Simulation summary

r²SCAN+rVV10 run on orthorhombic Cd9 Se2 Te7 (space group F222, no. 22) finished: mean atomic volume = 33.1 Å3/atom
r²SCAN run on monoclinic Au1 Mg1 Na1 O4 Sn1 (space group P2_1/c, no. 14) finished: mean atomic volume = 12.3 Å3/atom
SCAN run on LuPaO4 (space group C2/m), interstitial He (remark: in a cell of 24 atoms) finished: binding energy for single-He insertion = -0.92 eV, partial atomic volume of a single added He atom = 1.9 Å³
r²SCAN+U run on Cu2Ti5O12 (space group P21/c), (100) surface finished: ionisation energy = 6.15 eV
r²SCAN run on tetragonal Cr3SnN (chromium tin nitride) (space group P-4m2, no. 115) (remark: the magnetic order is undecided) finished: maximum local moment m_max = 2.69 μB, volume magnetization μ0M = 0.00 T, absolute DOS spin polarization at EF = 0.00 %, energy of the lowest non-ferromagnetic order relative to the ferromagnetic state = -129 meV per magnetic atom
r²SCAN run on litidionite (KNaCuSi4O10) (remark: the magnetic order is undecided) finished: maximum local moment m_max = 0.72 μB, volume magnetization μ0M = 0.05 T, energy of the lowest non-ferromagnetic order relative to the ferromagnetic state = 0.0 meV per magnetic atom
r²SCAN run on LaB2C (space group R-3m), (0001) surface finished: work function = 2.28 eV
HSE06 run on Mn3In2Cl8 (space group R-3m) finished: calculated energy gap = 3.83 eV
r²SCAN run on rhombohedral NbMo3O11 (niobium molybdenum oxide) (space group R3m, no. 160) finished: bulk modulus B0 = 47 GPa
r²SCAN run on tetragonal TiTa3Hg intermetallic (space group P4/nmm, no. 129) finished: ΔEf = -0.03 eV atom⁻¹
a learned potential, on a structure that the potential relaxed and DFT didn't run on monoclinic W19Co2Si3 (tungsten cobalt silicide) (space group C2/m, no. 12) finished: equilibrium volume V0 from ML force field relaxation only (no DFT relaxation) = 14.82 Å3/atom, energy of formation ΔEf from a machine-learned interatomic potential at the geometry optimized with that potential rather than DFT = 0.013 eV atom⁻¹, MLP-predicted formation energy with respect to competing phases for a structure relaxed by the MLP only, without DFT = 128 meV/atom
r²SCAN run on CuAs2O6 (space group C2/m) finished: modulus of rigidity (G) = 57 GPa, modulus of elasticity in tension = 152 GPa
r²SCAN+rVV10 run on LiAlSi7C8 (space group Cm) finished: ΔEf = -0.21 eV atom⁻¹
r²SCAN run on orthorhombic Ca2 Mg1 Se2 Te1 (space group Immm, no. 71) finished: net magnetization = 0.00 μ_B/atom
r²SCAN run on tetragonal Y2RuIr intermetallic (space group P4/mmm, no. 123), (212) surface finished: surface formation energy = 1.80 J/m²
r²SCAN run on monoclinic Bi1 Ca2 O6 Sb1 (space group P2_1/c, no. 14) finished: bulk modulus B0 = 137 GPa
r²SCAN+U ΔSCF, scaled to measurement run on Ca3SiO5 (space group Cm) (remark: in a strongly distorted host) finished: estimated E_abs (Ce³⁺, lowest 4f→5d) = 2.93 eV
r²SCAN run on tetragonal AcRu2Ge2 (actinium ruthenium germanide) (space group P4/nmm, no. 129), (103) surface finished: surface formation energy = 1.29 J/m²
r²SCAN+rVV10 run on CsHgBr2Cl (space group P4/mmm) finished: ΔEf = -1.27 eV atom⁻¹
RPBE run on hexagonal TaS (tantalum sulfide) (space group P-6m2, no. 187), compare: mixture finished: volume V from the Hammer–Hansen–Nørskov functional (RPBE) = 15.74 Å3/atom, energy of formation E_f at the RPBE level = -0.557 eV atom⁻¹
r²SCAN+U (on a learned potential's structures, which DFT didn't relax again where its forces were small, with any size correction from that potential's own relaxations) run on rhombohedral Al7VO12 (aluminum vanadium oxide) (space group R3, no. 146), ion: Cu, by: interstitial, directions: 1 finished: interstitial Cu migration barrier along the lowest-energy path = 1.44 eV
r²SCAN+rVV10 run on KPb5ScO12 (space group C2/m) finished: ρ = 7.31 g/cc, signed distance to the hull of all other phases (positive above) = 34 meV/atom, atomisation energy per atom = 4.35 eV atom⁻¹
r²SCAN run on monoclinic Zr6C5 (zirconium carbide) (space group C2/m, no. 12) finished: bulk modulus B0 = 192 GPa
r²SCAN run on orthorhombic Cs1 F1 Rb2 Se1 (space group Pna2_1, no. 33), (010) surface (remark: perhaps lowered by a distortion) finished: surface formation energy = 0.20 J/m²